First-principles data

## amorphous Si60Ca31Zn9 oxide
r2SCAN with HSE06's shift results
remark: a learned potential made the glass
computed E_Tauc: 5.65 eV
real part of the refractive index at 633 nm: 1.605

## As45Ge5Sb20Te30 glass
r2SCAN with HSE06's shift results
remark: a learned potential made the glass; this method failed a lab check: Tauc gap, between like materials
computed E_Tauc: 0.619 eV

## P0.1Se0.9 glass
r2SCAN with HSE06's shift results
remark: a learned potential made the glass; this method failed a lab check: Tauc gap, between like materials
computed E_Tauc: 1.42 eV

## amorphous Hf78Si22 oxynitride with 50% N
r2SCAN with HSE06's shift results
remark: a learned potential made the glass
computed E_Tauc: 3.51 eV
real part of the refractive index at 633 nm: 2.319

## Ge11Se45Te44 glass
r2SCAN with HSE06's shift results
remark: a learned potential made the glass; this method failed a lab check: Tauc gap, between like materials
computed E_Tauc: 0.863 eV

## Ga25Ge15Se60 glass
r2SCAN with HSE06's shift results
remark: a learned potential made the glass; this method failed a lab check: Tauc gap, between like materials
computed E_Tauc: 1.77 eV

## Si0.64Al0.18Y0.18OxNy glass (N/(N+O) = 0.14)
r2SCAN with HSE06's shift results
remark: a learned potential made the glass
computed E_Tauc: 5.59 eV
real part of the refractive index at 633 nm: 1.702

## Sn0.65In0.25Ga0.1O1.825 glass
r2SCAN with HSE06's shift results
remark: a learned potential made the glass
computed E_Tauc: 2.25 eV
real part of the refractive index at 633 nm: 2.081

## Ti0.85Pb0.08Nb0.07O1.955 glass
r2SCAN with HSE06's shift results
remark: a learned potential made the glass
computed E_Tauc: 3.87 eV
real part of the refractive index at 633 nm: 2.426

## amorphous Ga26Ge12Se62
r2SCAN with HSE06's shift results
remark: a learned potential made the glass; this method failed a lab check: Tauc gap, between like materials
computed E_Tauc: 1.75 eV

## amorphous Sb41As5Se54
r2SCAN with HSE06's shift results
remark: a learned potential made the glass; this method failed a lab check: Tauc gap, between like materials
computed E_Tauc: 1.17 eV

## amorphous Ge50As19S31
r2SCAN with HSE06's shift results
remark: a learned potential made the glass; this method failed a lab check: Tauc gap, between like materials
computed E_Tauc: 0.657 eV

## Si0.35Y0.34Al0.31OxNy glass (N/(N+O) = 0.5)
r2SCAN with HSE06's shift results
remark: a learned potential made the glass
computed E_Tauc: 4.28 eV
real part of the refractive index at 633 nm: 1.991

## Si0.51Ca0.3Al0.19OxNy glass (N/(N+O) = 0.4)
r2SCAN with HSE06's shift results
remark: a learned potential made the glass
computed E_Tauc: 5.12 eV
real part of the refractive index at 633 nm: 1.802

## Sb18Si18Te64 glass
r2SCAN with HSE06's shift results
remark: a learned potential made the glass; this method failed a lab check: Tauc gap, between like materials
computed E_Tauc: 0.957 eV

## amorphous Ge35As15Sn15Te35
r2SCAN with HSE06's shift results
remark: a learned potential made the glass; this method failed a lab check: Tauc gap, between like materials
computed E_Tauc: 0.371 eV